Calculated properties

InOBr on PtTeSe; HSE06 with r²SCAN's spin-orbit shift; calculated energy gap of PtTeSe: 1.13 eV; calculated energy gap of InOBr: 3.65 eV
SnSe₂/antimonene vdW heterojunction; HSE06 with r²SCAN's spin-orbit shift (remark: unreliable, as it has next to no gap); calculated energy gap of antimonene: 1.47 eV; calculated energy gap of SnSe₂: 1.45 eV
HfSe3 on BiTeI; HSE06 with r²SCAN's spin-orbit shift; calculated energy gap of BiTeI: 1.17 eV; calculated energy gap of HfSe₃: 1.05 eV
SnSe/SnS vdW heterojunction; HSE06 with r²SCAN's spin-orbit shift; calculated energy gap of SnS: 2.13 eV; calculated energy gap of SnSe: 1.51 eV
phosphorene/ZrNCl vdW heterojunction; HSE06 with r²SCAN's spin-orbit shift; calculated energy gap of ZrNCl: 2.88 eV; calculated energy gap of phosphorene: 1.55 eV
PtSeS/WSSe vdW heterojunction; HSE06 with r²SCAN's spin-orbit shift; calculated energy gap of WSSe: 1.90 eV; calculated energy gap of PtSeS: 2.11 eV
WS₂/W₀.₂₅Mo₀.₇₅S₂ vdW heterojunction; HSE06 with r²SCAN's spin-orbit shift; calculated energy gap of W0.25Mo0.75S2: 2.06 eV; calculated energy gap of WS₂: 2.04 eV